Calculated properties

GGA-PBE gives a neutral vacancy on the Al sublattice (site 3 of 5) in ordered W0.5Mo0.5Al5 (space group #149) (36-atom cell, from the pure elements) (remark: doubtful: it includes the strain energy of another functional's geometry) an E_form of 1.9 eV.